We ran r2SCAN on Cd-doped GaAlAs2 (P-4m2, 6.25% of Al sites substituted, 6.8×10²⁰ cm⁻³) (ordered-alloy model, periodic arrangement of neutral dopant atoms, cell size and shape as in the undoped r2SCAN bulk) (remark: not checked against measurements) and found that its average relative change in lattice parameter for an unconstrained cell is 0.210 %, its fractional change in the c lattice constant if the supercell were relaxed is 0.288 %, its relative linear expansion perpendicular to c expected on cell optimization is 0.170 %, its linear lattice strain per unit dopant concentration is 3.06 Å3 and its calculated shift in band-gap energy when only the dopants' lattice strain is included is -0.022 eV. When P-substituted AlN (P63mc, N-site dopant fraction 2.78%, dopant concentration 1.3×10²¹ cm⁻³) (neutral dopants on a regular lattice, r2SCAN cell of the dopant-free crystal) is calculated with r2SCAN (remark: not checked against measurements), the average relative change in lattice parameter for an unconstrained cell is 0.697 %, the fractional change in the c lattice constant if the supercell were relaxed is 0.721 %, the relative linear expansion perpendicular to c expected on cell optimization is 0.685 %, the linear lattice strain per unit dopant concentration is 5.22 Å3 and the calculated shift in band-gap energy when only the dopants' lattice strain is included is -0.190 eV. When tantalum-doped anatase TiO2 (I41/amd), 3.12% Ti-site substitution, 9.1×10²⁰ cm⁻³ (neutral dopants on a regular lattice, r2SCAN cell of the dopant-free crystal) is calculated with r2SCAN (remark: not checked against measurements), the average relative change in lattice parameter for an unconstrained cell is 0.144 %, the fractional change in the c lattice constant if the supercell were relaxed is -0.073 %, the relative linear expansion perpendicular to c expected on cell optimization is 0.253 %, the linear lattice strain per unit dopant concentration is 1.58 Å3 and the calculated shift in band-gap energy when only the dopants' lattice strain is included is -0.018 eV. We ran r2SCAN on α-phase Ga2O3 (space group R-3c) with 3.12% of the Ga atoms replaced by Zr (1.3×10²¹ cm⁻³) (neutral dopants on a regular lattice, r2SCAN cell of the dopant-free crystal) (remark: not checked against measurements) and found that its average relative change in lattice parameter for an unconstrained cell is 0.613 %, its fractional change in the c lattice constant if the supercell were relaxed is 0.560 %, its relative linear expansion perpendicular to c expected on cell optimization is 0.639 %, its linear lattice strain per unit dopant concentration is 4.73 Å3 and its calculated shift in band-gap energy when only the dopants' lattice strain is included is -0.207 eV.